With optB88-vdW//rev-vdW-DF2, we obtain for the loss of one H atom from adsorbed CH$_2$C(C)CH$_2$ to the Ru(10-15) surface, leaving CH$_2$C(C)CH* and H* (remark: not checked against measurements) a ΔE$_r$ (each adsorbed species calculated separately) of 0.63 eV. With optB88-vdW//rev-vdW-DF2, we obtain for the loss of one I atom from adsorbed SiI$_2$(CH$_3$)$_2$ to the Mo(110) surface, leaving SiI(CH$_3$)$_2$* and I* (remark: not checked against measurements) a ΔE$_r$ (each adsorbed species calculated separately) of -0.44 eV.